1. orthorhombic RuCr3 (#63): PBEsol (remark: doubtful) E_form 0.11 eV per atom
2. monoclinic Al6GaNSb6 (#8): MACE-MPA-0 (machine-learned potential) E_form -0.17 eV per atom
3. trigonal CrSnInF6 (#143): N12 (remark: doubtful: it includes the strain energy of another functional's geometry) E_form -2.34 eV per atom
4. Ba3Cu (Cmmm): LDA (remark: doubtful: it includes the strain energy of another functional's geometry) E_form 0.16 eV per atom
5. Ag12Sn2BiPb (I4/mmm): r2SCAN E_form 0.07 eV per atom
6. cubic Zn12Fe (#204): HSE06 (remark: doubtful: it includes the strain energy of another functional's geometry) E_form 0.10 eV per atom
7. monoclinic Ta3ZrMg5 (#12), ordering with C2/m symmetry, 43% of pairs unlike: HSE06 (remark: doubtful: it includes the strain energy of another functional's geometry) E_form 0.12 eV per atom
8. orthorhombic InCuTe2 (#31): MS1 (remark: doubtful: it includes the strain energy of another functional's geometry) E_form -0.23 eV per atom [observed: InCuTe2 (I-42d): formation enthalpy -107.1 kJ/mol]
9. tetragonal NbBiO4 (#88): SCAN (remark: doubtful: it includes the strain energy of another functional's geometry) E_form -2.19 eV per atom
10. hexagonal VLiTe2 (#194): r2SCAN E_form -0.61 eV per atom
11. monoclinic Pd5Co3 (#10): r2SCAN (remark: not the ground state) E_form 0.03 eV per atom
12. Au2HgSiS3Se (Cm): r2SCAN E_form -0.26 eV per atom
13. tetragonal Pt10GaTiP2 (#139): r2SCAN E_form -0.61 eV per atom
14. tetragonal LuYSb (#129): r²SCAN+rVV10 (remark: doubtful: it includes the strain energy of another functional's geometry) E_form -0.97 eV per atom
15. monoclinic HgAg2SiS2Se2 (#5): WC (remark: doubtful: it includes the strain energy of another functional's geometry) E_form -0.28 eV per atom
16. Hf5Bi4 (I4/m): MACE-MPA-0 (machine-learned potential) E_form -0.18 eV per atom
17. trigonal Cd2PbSe3 (#156): N12 E_form -0.43 eV per atom
18. rhombohedral LuAsO3 (#160): r²SCAN+D3(BJ) E_form -2.58 eV per atom
19. monoclinic NbMgSr2O6 (#12): MACE-MPA-0 (machine-learned potential) E_form -2.80 eV per atom
20. trigonal Al2Ga2NP3 (#156): HSE06 (remark: doubtful: it includes the strain energy of another functional's geometry) E_form -0.51 eV per atom
21. tetragonal Bi3S3Se2 (#139): r²SCAN-L (remark: doubtful: it includes the strain energy of another functional's geometry) E_form -0.10 eV per atom
22. monoclinic Au4Cu5Ti (#12): PBEsol E_form -0.13 eV per atom
23. tetragonal GeSi2C2Sn (#119): OFR2 (remark: doubtful: it includes the strain energy of another functional's geometry) E_form 0.40 eV per atom
24. ZrPt2Ni (I4/mmm): rev-vdW-DF2 E_form -0.86 eV per atom